crystal & symmetry & case & method & result \\
\hline
Fe$_{3}$Ni intermetallic & Cmmm & (021) slab & r²SCAN & WF 4.4 eV \\
Cs2Cu2TiGeO6 & P2/c & - & an optimally tuned hybrid with spin-orbit coupling & calculated band gap 3.5 eV \\